Relaxed structures from a DFT study of these cases:
- an O vacancy with added H near the interface of SiO2 on the polar faces of GaN
- an O vacancy near the interface of SiO2 on the polar faces of GaN

They can include metastable forms and reference structures, such as a clean host or a free molecule. Learned potentials proposed many of the starting structures, and made any amorphous part.

A periodic cell (Ga79H7N75O72Si33, charge -1), relaxed in r2SCAN:
266
Lattice="11.4786 0 0 -0.4415 11.4701 0 0.483 -0.349 25.1699" pbc="T T T"
N 8.492 7.224 0.511
N 2.368 8.879 0.468
N 4.642 11.128 0.619
N 9.426 4.201 0.7
N 3.279 5.742 0.743
N 5.445 8.025 0.705
N 1.057 3.485 0.847
N 6.307 4.897 0.762
N 10.751 9.601 0.834
N 7.765 10.369 0.847
N 1.931 0.473 0.853
N 10.351 1.211 0.902
N 7.239 1.944 0.9
N 4.149 2.745 0.977
N 0.158 6.533 0.96
Ga 1.897 7.074 1.234
Ga 10.309 7.758 1.241
Ga 4.113 9.364 1.241
Ga 3.76 0.903 1.348
Ga 11.18 4.794 1.305
Ga 8.074 5.455 1.272
Ga 7.24 8.56 1.327
Ga 1.072 10.099 1.331
Ga 6.805 0.134 1.387
Ga 9.022 2.464 1.43
Ga 5.044 6.213 1.389
Ga 0.605 1.732 1.486
Ga 5.921 3.206 1.53
Ga 2.793 4.02 1.455
Ga 9.497 10.913 1.496
N 4.127 9.351 3.239
N 6.782 0.151 3.348
N 3.712 0.919 3.334
N 11.172 4.723 3.328
N 8.093 5.527 3.268
N 5.025 6.279 3.33
N 1.965 7.08 3.276
N 10.252 7.836 3.278
N 7.212 8.565 3.285
N 1.052 10.096 3.296
N 0.615 1.704 3.413
N 8.976 2.468 3.388
N 5.899 3.218 3.446
N 2.798 4.004 3.388
N 9.444 10.883 3.423
Ga 0.15 6.551 3.805
Ga 8.535 7.295 3.945
Ga 5.441 8.076 3.924
Ga 2.38 8.835 3.935
Ga 1.941 0.406 3.953
Ga 10.317 1.208 4.01
Ga 7.222 1.929 4.006
Ga 4.112 2.709 4.001
Ga 1.02 3.506 3.994
Ga 9.415 4.271 3.958
Ga 6.353 5.025 3.981
Ga 3.245 5.804 3.957
Ga 10.765 9.571 3.953
Ga 7.663 10.343 3.963
Ga 4.575 11.11 3.959
N 1.919 0.42 5.912
N 7.193 1.948 5.948
N 1.019 3.495 5.935
N 9.387 4.28 5.921
N 6.322 5.034 5.935
N 3.249 5.795 5.912
N 0.143 6.556 5.851
N 8.518 7.31 5.92
N 5.443 8.08 5.903
N 2.371 8.858 5.907
N 10.765 9.597 5.916
N 7.649 10.357 5.925
N 4.567 11.123 5.928
N 10.304 1.203 5.962
N 4.103 2.726 5.957
Ga 3.673 0.929 6.546
Ga 0.613 1.707 6.549
Ga 8.957 2.49 6.529
Ga 11.17 4.779 6.512
Ga 1.906 7.063 6.494
Ga 10.298 7.814 6.517
Ga 9.426 10.863 6.523
Ga 6.773 0.165 6.565
Ga 5.879 3.251 6.556
Ga 2.771 4.026 6.55
Ga 8.069 5.539 6.588
Ga 5 6.302 6.574
Ga 7.202 8.582 6.563
Ga 4.13 9.343 6.566
Ga 1.042 10.12 6.553
N 1.916 7.072 8.444
N 6.772 0.18 8.53
N 3.661 0.943 8.501
N 0.614 1.701 8.508
N 8.926 2.494 8.459
N 5.86 3.27 8.511
N 2.734 4.044 8.493
N 11.153 4.758 8.473
N 4.993 6.307 8.546
N 10.273 7.837 8.502
N 7.197 8.6 8.537
N 4.135 9.351 8.544
N 1.04 10.139 8.53
N 9.427 10.866 8.476
N 8.035 5.543 8.562
Ga 10.275 1.223 9
Ga 0.158 6.546 9.035
Ga 7.175 1.99 9.136
Ga 4.065 2.768 9.06
Ga 9.386 4.256 9.122
Ga 2.341 8.826 9.119
Ga 10.758 9.621 9.125
Ga 4.552 11.168 9.121
Ga 1.924 0.443 9.203
Ga 0.989 3.493 9.164
Ga 3.214 5.807 9.177
Ga 8.502 7.319 9.163
Ga 5.459 8.064 9.202
Ga 7.677 10.383 9.159
Ga 6.268 5.024 9.253
N 10.232 1.246 10.88
N 4.001 2.805 10.944
N 0.161 6.56 10.944
N 9.357 4.241 11.049
N 7.125 2.001 11.096
N 3.197 5.811 11.103
N 2.365 8.829 11.064
N 7.74 10.41 11.112
N 4.534 11.189 11.105
N 0.92 3.455 11.163
N 8.5 7.321 11.172
N 5.472 8.091 11.221
N 10.797 9.605 11.159
N 1.942 0.459 11.255
N 6.213 5.014 11.289
Ga 10.316 7.782 11.449
Ga 4.114 9.382 11.473
Ga 6.793 0.2 11.697
Ga 3.752 1.093 11.742
Ga 0.446 1.619 11.669
Ga 8.924 2.465 11.675
Ga 5.718 3.165 11.737
Ga 11.111 4.818 11.66
Ga 9.529 10.981 11.654
Ga 2.712 4.033 11.78
Ga 8.043 5.484 11.771
Ga 1.87 7.046 11.813
Ga 1.105 10.096 11.849
Ga 7.247 8.663 11.873
Ga 4.877 6.323 11.97
O 10.984 0.344 13.16
O 4.817 2.041 13.213
H 2.732 3.963 13.303
O 10.953 5.504 13.333
H 1.684 7.029 13.318
O 6.658 -0.102 13.443
O 8.992 2.021 13.437
O 8.293 5.288 13.532
O 1.472 9.803 13.58
O 7.349 8.95 13.667
O 4.63 6.551 13.78
Si 9.85 0.921 14.243
Si 9.693 5.408 14.316
Si 7.072 10.381 14.379
O 8.518 11.102 14.686
Si 4.867 2.422 14.82
O 3.653 10.565 14.802
O 5.987 3.625 14.856
Si 2.344 9.592 14.898
Si 3.766 6.72 15.141
O 2.891 8.085 15.104
O 3.407 2.912 15.331
O 9.853 4.143 15.291
O 2.719 5.468 15.296
O 9.66 6.749 15.256
O 10.574 1.596 15.515
O 0.842 3.504 15.722
O 6.136 10.281 15.71
O 5.323 1.191 15.758
Si 2.369 4.019 15.923
Si 4.725 11.048 15.932
O 7.332 5.824 15.987
Si 10.785 3.107 16.074
Si 6.707 4.312 16.152
O 1.497 10.071 16.17
Si 8.526 6.9 16.392
O 4.673 6.812 16.52
O 8.248 8.498 16.603
O 10.434 10.072 16.707
O 7.76 3.252 16.761
O 5.504 4.46 17.237
Si 9.027 9.685 17.413
Si 0.446 9.867 17.36
O 4.161 10.674 17.404
O 2.481 4.13 17.504
O 10.229 3.132 17.62
O 8.049 10.953 17.651
Si 5.153 5.941 17.817
O 9.031 6.416 17.855
H 0.575 8.519 17.925
Si 8.658 3.126 18.111
O 0.786 10.982 18.504
O 6.493 6.426 18.621
O 8.286 1.767 18.889
O 3.957 5.802 18.891
O 9.497 9.251 18.915
Si 7.902 0.205 18.991
Si 2.742 4.724 18.957
Si 8.01 5.948 19.028
Si 4.351 11.017 18.983
O 8.23 4.338 19.115
O 6.336 -0.045 19.155
O 3.941 0.877 19.328
O 1.423 5.434 19.542
O 3.154 3.448 19.82
O 3.904 9.729 19.891
Si 1.166 -0.154 20.094
Si 3.211 1.934 20.316
Si 9.448 10.085 20.318
O 8.131 11.008 20.305
O 1.69 1.345 20.436
O 8.375 6.641 20.43
O 10.981 7.007 20.447
O 2.069 7.792 20.374
O 10.672 11.11 20.555
Si 1.056 6.536 20.689
Si 2.76 9.155 20.919
O 1.626 10.305 20.962
Si 9.61 7.313 21.232
O 9.42 8.911 21.407
O 4.072 2.128 21.66
O 5.406 -0.012 22.346
O 3.23 8.84 22.447
Si 4.92 1.435 22.825
O 9.592 6.712 22.75
Ga 0.977 5.804 22.944
O 5.741 8.934 23.414
O 5.011 4.456 23.537
O 6.131 2.211 23.58
O 9.88 2.266 23.593
O 8.436 4.42 23.633
O 11.159 4.663 23.63
O 2.42 4.891 23.62
O 1.181 1.165 23.72
O 6.997 6.556 23.678
O 1.199 7.568 23.693
O 7.831 -0.26 23.802
O 4.301 6.877 23.815
O 8.369 8.634 23.826
Si 2.334 8.663 23.82
Ga 5.649 10.669 23.806
O 9.957 10.661 23.814
Si 8.555 7.041 23.945
O 1.724 10.188 23.865
O 3.766 1.024 23.962
Si 9.889 3.807 24.043
Ga 6.689 3.99 23.982
Ga 10.91 0.903 24.096
Si 3.839 5.336 24.127
Si 5.754 7.539 24.108
Si 8.498 10.167 24.243
Si 2.373 0.265 24.262
H 7.681 1.564 25.044
H 1.573 3.13 24.992
H 11.19 9.361 24.986
H 4.698 2.431 25.132

A periodic cell (Ga79H7N75O72Si33, charge -1), relaxed in r2SCAN:
266
Lattice="11.4786 0 0 -0.4415 11.4701 0 0.483 -0.349 25.1699" pbc="T T T"
N 2.281 8.861 0.402
N 8.428 7.244 0.494
N 4.582 11.133 0.589
N 9.368 4.209 0.673
N 6.24 4.904 0.73
N 3.216 5.753 0.732
N 0.094 6.498 0.72
N 5.384 8.033 0.67
N 1.871 0.472 0.82
N 0.998 3.489 0.838
N 10.695 9.587 0.796
N 7.708 10.372 0.8
N 10.301 1.208 0.876
N 7.187 1.948 0.87
N 4.099 2.75 0.956
Ga 4.051 9.37 1.213
Ga 3.705 0.908 1.339
Ga 8.003 5.46 1.263
Ga 1.864 7.08 1.267
Ga 10.233 7.764 1.252
Ga 7.172 8.577 1.326
Ga 1.014 10.104 1.311
Ga 6.75 0.138 1.374
Ga 8.965 2.456 1.421
Ga 11.107 4.754 1.37
Ga 4.992 6.223 1.378
Ga 0.551 1.723 1.486
Ga 5.872 3.208 1.518
Ga 2.748 4.015 1.451
Ga 9.439 10.909 1.475
N 8.053 5.525 3.24
N 1.887 7.073 3.231
N 10.239 7.805 3.226
N 4.08 9.343 3.195
N 6.747 0.15 3.319
N 3.673 0.918 3.304
N 11.138 4.75 3.313
N 4.982 6.282 3.303
N 7.179 8.566 3.261
N 1.012 10.095 3.259
N 0.576 1.707 3.395
N 8.946 2.468 3.362
N 5.867 3.22 3.42
N 2.759 4.005 3.369
N 9.409 10.874 3.389
Ga 3.209 5.804 3.95
Ga 0.11 6.554 3.903
Ga 8.498 7.291 3.937
Ga 5.404 8.078 3.921
Ga 2.341 8.84 3.924
Ga 10.731 9.569 3.942
Ga 4.538 11.106 3.946
Ga 1.908 0.406 3.951
Ga 10.281 1.2 4.01
Ga 7.188 1.929 4.005
Ga 4.084 2.705 3.997
Ga 0.992 3.5 4.001
Ga 9.366 4.268 3.965
Ga 6.311 5.026 3.984
Ga 7.627 10.345 3.964
N 1.901 0.417 5.889
N 10.288 1.199 5.942
N 7.181 1.949 5.929
N 4.092 2.723 5.931
N 0.998 3.496 5.923
N 9.372 4.274 5.905
N 6.307 5.036 5.918
N 3.229 5.804 5.881
N 0.124 6.559 5.86
N 8.506 7.307 5.89
N 5.426 8.079 5.87
N 2.351 8.849 5.866
N 10.744 9.589 5.884
N 7.634 10.355 5.901
N 4.549 11.118 5.89
Ga 3.664 0.921 6.545
Ga 8.945 2.479 6.544
Ga 2.769 4.029 6.538
Ga 11.148 4.776 6.53
Ga 1.901 7.07 6.522
Ga 10.271 7.821 6.544
Ga 1.029 10.11 6.549
Ga 9.409 10.86 6.532
Ga 6.753 0.16 6.566
Ga 0.595 1.697 6.558
Ga 5.869 3.25 6.564
Ga 8.054 5.539 6.597
Ga 4.987 6.31 6.584
Ga 7.18 8.581 6.567
Ga 4.114 9.339 6.569
N 1.917 7.071 8.443
N 6.774 0.174 8.498
N 3.67 0.934 8.476
N 0.614 1.7 8.509
N 8.941 2.483 8.465
N 5.872 3.267 8.502
N 2.76 4.047 8.46
N 11.149 4.771 8.464
N 5 6.312 8.529
N 10.268 7.838 8.499
N 7.19 8.595 8.511
N 4.132 9.34 8.499
N 1.046 10.127 8.495
N 9.434 10.869 8.468
N 8.046 5.538 8.553
Ga 10.276 1.209 9.043
Ga 7.181 1.972 9.146
Ga 4.076 2.753 9.057
Ga 1.015 3.52 9.108
Ga 9.389 4.248 9.142
Ga 0.164 6.56 9.061
Ga 10.773 9.627 9.137
Ga 1.947 0.413 9.177
Ga 3.23 5.814 9.177
Ga 8.485 7.324 9.18
Ga 2.372 8.834 9.182
Ga 7.671 10.374 9.151
Ga 4.556 11.124 9.159
Ga 6.272 5.032 9.262
Ga 5.437 8.088 9.269
N 10.289 1.224 10.949
N 4.024 2.802 10.937
N 0.158 6.556 10.972
N 7.182 1.993 11.09
N 0.982 3.504 11.073
N 9.391 4.219 11.062
N 3.23 5.814 11.093
N 2.361 8.825 11.065
N 10.811 9.613 11.127
N 7.74 10.403 11.08
N 4.565 11.182 11.064
N 1.967 0.44 11.248
N 8.517 7.319 11.178
N 5.499 8.077 11.206
N 6.255 4.998 11.284
Ga 10.325 7.81 11.433
Ga 0.557 1.693 11.459
Ga 11.148 4.809 11.643
Ga 6.775 0.175 11.659
Ga 3.813 1.051 11.688
Ga 8.957 2.443 11.73
Ga 5.76 3.152 11.715
Ga 9.511 10.928 11.703
Ga 2.76 4.051 11.764
Ga 8.078 5.481 11.776
Ga 1.91 7.082 11.802
Ga 4.926 6.36 11.936
Ga 7.219 8.667 11.864
Ga 1.136 10.054 11.863
Ga 4.105 9.392 12.108
O 4.921 2.081 13.19
O 10.702 -0.034 13.326
H 2.68 3.948 13.286
H 1.735 6.955 13.312
O 6.73 0.003 13.437
O 11.125 5.268 13.394
O 9.046 2.023 13.504
O 8.432 5.285 13.532
O 7.462 9.058 13.649
O 1.31 9.747 13.669
O 4.726 6.403 13.783
Si 9.762 0.834 14.33
Si 9.829 5.321 14.318
Si 7.013 10.424 14.398
Si 4.989 2.424 14.783
Si 2.376 9.502 14.826
O 6.14 3.589 14.891
O 3.388 10.753 15.035
O 8.305 11.229 15.034
Si 3.902 6.68 15.131
O 3.072 8.083 15.122
O 3.521 2.921 15.271
O 9.823 6.685 15.256
O 9.919 4.097 15.369
O 2.795 5.487 15.383
O 10.69 1.525 15.501
O 5.954 10.171 15.625
O 5.407 1.2 15.755
O 0.954 3.462 15.766
Si 2.487 3.991 15.904
O 7.518 5.716 16.044
Si 4.67 11.088 15.965
Si 10.894 3.04 16.066
Si 6.868 4.211 16.196
O 1.433 9.676 16.248
Si 8.693 6.816 16.391
O 4.859 6.757 16.494
O 8.342 8.416 16.587
O 10.332 10.222 16.654
O 7.88 3.116 16.828
Si 0.35 10.344 17.108
O 5.682 4.404 17.295
Si 8.955 9.663 17.403
O 2.712 3.985 17.492
O 4.24 10.796 17.503
O 10.386 3.028 17.639
O 7.887 10.813 17.745
Si 5.341 5.91 17.799
O 9.219 6.396 17.872
Si 8.826 3.034 18.145
O 0.775 11.081 18.431
O 6.677 6.385 18.642
O 9.633 9.26 18.842
Si 2.855 4.787 18.852
O 4.118 5.806 18.855
Si 4.835 -0.258 19.047
O 8.531 1.67 18.967
Si 8.196 5.891 19.029
Si 7.928 0.181 19.091
O 8.413 4.28 19.119
O 1.531 5.661 19.182
O 6.351 0.205 19.317
O 3.902 1.044 19.316
O 3.075 3.634 19.94
O 3.976 9.922 19.958
Si 1.144 -0.009 20.066
O 2.023 8.097 20.069
O 1.61 1.506 20.331
Si 3.154 2.085 20.311
Si 9.522 10.023 20.289
O 8.134 10.837 20.344
O 8.604 6.573 20.433
Si 1.341 6.665 20.439
O 10.661 11.163 20.467
O 11.232 6.801 20.738
Si 2.764 9.319 20.849
O 1.661 10.508 20.915
Si 9.795 7.224 21.308
O 9.677 8.841 21.353
H 2.019 6.081 21.589
O 3.979 2.173 21.68
O 5.311 0.007 22.341
O 3.126 8.818 22.351
Si 4.843 1.459 22.82
O 9.609 6.718 22.845
O 5.643 8.95 23.383
O 4.895 4.443 23.522
O 11.045 4.598 23.498
O 1.061 7.652 23.517
O 6.068 2.224 23.554
O 9.785 2.236 23.584
O 8.342 4.394 23.599
O 2.299 4.995 23.637
O 6.939 6.573 23.646
O 1.117 1.173 23.681
O 8.293 8.661 23.737
O 7.767 -0.245 23.756
O 4.239 6.887 23.781
Si 2.263 8.685 23.751
O 1.694 10.216 23.799
Ga 5.586 10.688 23.79
O 9.897 10.664 23.77
Si 8.484 7.08 23.941
O 3.695 1.064 23.958
Si 9.778 3.774 24.022
Ga 6.593 3.999 23.967
Ga 0.739 5.889 23.953
Ga 10.852 0.899 24.085
Si 3.76 5.36 24.121
Si 5.691 7.556 24.079
Si 2.313 0.287 24.239
Si 8.433 10.183 24.204
H 11.123 9.348 24.949
H 7.636 1.569 25.015
H 1.503 3.109 24.984
H 4.644 2.437 25.112

A periodic cell (Ga79H7N75O72Si33, charge +3), relaxed in r2SCAN:
266
Lattice="11.4786 0 0 -0.4415 11.4701 0 0.483 -0.349 25.1699" pbc="T T T"
N 2.243 8.969 0.421
N 3.071 5.806 0.479
N 8.424 7.301 0.517
N 5.366 8.082 0.642
N 4.574 11.189 0.577
N 9.317 4.253 0.697
N 6.184 4.965 0.683
N 0.034 6.567 0.668
N 1.87 0.559 0.824
N 0.944 3.543 0.825
N 10.682 9.649 0.827
N 7.693 10.389 0.769
N 10.278 1.254 0.899
N 7.169 1.988 0.877
N 4.071 2.807 0.94
Ga 1.806 7.154 1.193
Ga 4.039 9.431 1.194
Ga 3.699 0.963 1.342
Ga 11.063 4.809 1.344
Ga 7.954 5.51 1.252
Ga 4.903 6.268 1.278
Ga 10.202 7.839 1.289
Ga 7.151 8.616 1.332
Ga 0.983 10.205 1.345
Ga 6.748 0.173 1.359
Ga 8.94 2.493 1.437
Ga 2.704 4.072 1.361
Ga 0.523 1.777 1.503
Ga 5.849 3.254 1.485
Ga 9.406 10.957 1.48
N 8.022 5.556 3.236
N 4.931 6.308 3.231
N 1.863 7.104 3.178
N 4.063 9.376 3.188
N 6.735 0.174 3.32
N 3.662 0.95 3.313
N 2.734 4.047 3.308
N 11.114 4.789 3.301
N 10.223 7.839 3.251
N 7.157 8.591 3.271
N 0.995 10.139 3.287
N 0.56 1.738 3.417
N 8.928 2.495 3.383
N 5.849 3.25 3.4
N 9.385 10.902 3.404
Ga 6.274 5.055 3.944
Ga 3.177 5.831 3.912
Ga 0.098 6.58 3.888
Ga 8.477 7.311 3.931
Ga 5.374 8.094 3.888
Ga 2.324 8.863 3.9
Ga 10.713 9.606 3.948
Ga 4.527 11.134 3.939
Ga 1.899 0.447 3.96
Ga 10.264 1.227 4.014
Ga 7.166 1.958 3.994
Ga 4.064 2.748 3.962
Ga 0.977 3.539 3.978
Ga 9.344 4.296 3.951
Ga 7.608 10.372 3.966
N 1.897 0.427 5.913
N 7.17 1.956 5.938
N 4.082 2.736 5.92
N 0.997 3.505 5.922
N 9.364 4.277 5.908
N 6.29 5.042 5.9
N 3.215 5.809 5.864
N 0.123 6.564 5.862
N 8.5 7.308 5.897
N 5.409 8.079 5.869
N 2.342 8.85 5.869
N 10.736 9.598 5.904
N 7.624 10.362 5.922
N 4.539 11.125 5.909
N 10.282 1.204 5.962
Ga 3.659 0.941 6.534
Ga 8.937 2.482 6.539
Ga 5.857 3.256 6.547
Ga 2.766 4.034 6.525
Ga 11.139 4.777 6.513
Ga 1.895 7.068 6.51
Ga 10.269 7.821 6.526
Ga 7.173 8.578 6.535
Ga 4.1 9.345 6.549
Ga 1.024 10.117 6.532
Ga 9.404 10.868 6.53
Ga 6.746 0.171 6.557
Ga 0.588 1.707 6.551
Ga 8.042 5.532 6.572
Ga 4.972 6.3 6.552
N 6.771 0.165 8.524
N 3.674 0.935 8.5
N 0.622 1.679 8.535
N 8.945 2.453 8.483
N 5.874 3.248 8.512
N 2.777 4.034 8.468
N 11.15 4.747 8.465
N 8.05 5.503 8.55
N 5 6.274 8.528
N 1.922 7.051 8.461
N 10.279 7.816 8.505
N 7.196 8.568 8.508
N 4.122 9.333 8.544
N 1.049 10.113 8.512
N 9.436 10.851 8.489
Ga 0.163 6.523 9.049
Ga 10.283 1.189 9.055
Ga 7.186 1.967 9.146
Ga 4.088 2.751 9.084
Ga 1.03 3.509 9.088
Ga 9.396 4.216 9.139
Ga 8.502 7.282 9.134
Ga 2.331 8.808 9.144
Ga 10.775 9.602 9.121
Ga 7.672 10.352 9.125
Ga 4.558 11.151 9.117
Ga 1.955 0.397 9.174
Ga 3.233 5.787 9.189
Ga 5.456 8.032 9.163
Ga 6.288 5 9.251
N 10.323 1.172 10.995
N 4.061 2.762 10.986
N 0.177 6.516 10.978
N 7.175 1.952 11.125
N 1.025 3.48 11.057
N 9.409 4.148 11.078
N 3.242 5.781 11.128
N 8.524 7.258 11.147
N 2.36 8.805 11.117
N 10.851 9.555 11.139
N 7.742 10.352 11.073
N 4.558 11.15 11.12
N 5.476 8.034 11.184
N 1.993 0.396 11.329
N 6.281 4.97 11.309
Ga 0.604 1.685 11.416
Ga 10.329 7.758 11.396
Ga 4.132 9.333 11.42
Ga 11.171 4.75 11.634
Ga 6.822 0.144 11.671
Ga 9.526 10.86 11.664
Ga 3.803 1.062 11.806
Ga 8.97 2.375 11.757
Ga 5.776 3.127 11.757
Ga 2.773 4.007 11.809
Ga 8.116 5.423 11.799
Ga 1.897 6.996 11.838
Ga 7.253 8.591 11.77
Ga 4.939 6.27 11.972
Ga 1.112 10.039 11.964
O 4.801 1.958 13.335
H 2.73 3.862 13.333
O 6.706 -0.119 13.448
O 11.235 5.14 13.394
H 1.743 6.991 13.355
O 10.187 11.13 13.375
O 8.927 1.706 13.494
O 8.539 5.223 13.538
O 7.288 8.845 13.583
O 4.822 6.394 13.813
O 1.528 9.689 13.777
Si 9.785 0.643 14.316
Si 9.941 5.181 14.326
Si 6.824 10.173 14.328
Si 4.972 2.259 14.958
O 6.212 3.346 14.986
Si 2.331 9.289 15.084
O 8.287 10.819 15.084
Si 4.035 6.529 15.211
O 3.163 7.937 15.175
O 9.998 3.893 15.3
O 9.989 6.518 15.299
O 2.902 5.36 15.367
O 10.673 1.352 15.458
O 5.806 9.922 15.548
O 3.621 2.864 15.638
O 3.181 10.515 15.653
O 1.039 3.283 15.765
O 5.355 0.949 15.859
Si 10.976 2.863 16.045
Si 2.495 3.955 16.081
O 7.674 5.515 16.072
Si 4.667 10.864 16.243
Si 7.001 4.004 16.255
O 8.398 8.323 16.283
Si 8.783 6.707 16.36
H 0.844 8.023 16.369
Si 8.781 9.884 16.437
O 1.142 8.947 16.46
O 10.377 10.194 16.464
O 4.996 6.588 16.567
O 7.995 2.869 16.855
O 5.849 4.256 17.367
Si 0.088 9.882 17.502
O 10.515 2.83 17.609
O 2.365 4.371 17.645
O 7.999 10.623 17.599
O 4.709 10.435 17.784
Si 5.539 5.757 17.895
O 9.31 6.433 17.871
Si 8.974 2.792 18.158
O 0.994 11.025 18.17
O 10.882 9.048 18.701
O 6.887 6.207 18.755
O 4.319 5.631 18.947
O 8.752 1.394 18.967
Si 3.182 4.478 19.026
Si 8.356 -0.179 19.08
O 8.626 4.111 19.053
Si 8.443 5.729 19.059
O 3.801 3.008 19.2
Si 4.931 10.681 19.374
O 4.511 0.521 19.667
O 6.454 11.072 19.663
Si 1.192 11.175 19.836
O 8.851 10.343 19.989
Si 10.3 9.689 20.133
O 2.15 1.169 20.228
Si 3.67 1.767 20.192
O 4.504 9.347 20.218
O 2.235 4.856 20.294
O 2.053 9.915 20.348
O 9.118 6.237 20.46
O 11.229 10.947 20.516
O 2.658 7.379 20.817
Si 3.152 8.93 21.016
O 10.341 8.465 21.155
Si 1.911 6.043 21.321
O 0.277 6.224 21.389
Si 10.252 6.883 21.41
O 4.177 2.329 21.609
O 5.347 0.102 22.365
O 3.244 9.071 22.625
Si 4.883 1.558 22.832
O 2.338 5.556 22.92
O 9.835 6.682 22.998
O 4.851 4.511 23.36
O 5.856 9.041 23.353
O 1.037 7.811 23.542
O 6.073 2.313 23.631
O 9.708 2.254 23.615
O 8.366 4.472 23.593
O 11.156 4.493 23.613
O 7.034 6.645 23.626
O 8.486 8.699 23.636
O 7.82 -0.186 23.741
O 4.365 7.006 23.662
O 1.089 1.368 23.751
Si 2.189 8.881 23.848
O 1.54 10.373 23.798
O 9.949 10.717 23.784
Ga 5.629 10.759 23.787
O 3.655 1.183 23.89
Ga 6.579 4.096 23.921
Si 3.761 5.531 23.86
Ga 0.427 6.113 23.902
Si 8.575 7.134 23.951
Si 5.794 7.65 24.042
Ga 10.836 0.961 24.094
Si 9.763 3.784 24.053
Si 2.276 0.43 24.241
Si 8.474 10.219 24.164
H 7.641 1.617 25.02
H 1.377 3.084 24.976
H 11.104 9.422 24.98
H 4.645 2.466 25.097
